DFT results

With r2SCAN+rVV10, we obtain for ZrCp(NMe2)3 adsorbed on fluorinated monoclinic ZrO2(-111), with 18.0 F per nm² (adsorbed without dissociation, 0.75/nm²) (remark: the surface is metastable, as it has a lower form; a bond of the surface opens) a shortest N-Zr bond length between adsorbate and surface of 2.35 angstrom, a largest Zr-N bond length change, adsorbed minus free molecule of 0.347 angstrom, a largest Zr-C bond length change, adsorbed minus free molecule of -0.050 angstrom and a largest C-N bond length change, adsorbed minus free molecule of 0.041 angstrom.